DFT results

r²SCAN gives Cd4OS3 in Pmn21 a bulk modulus of 70 GPa.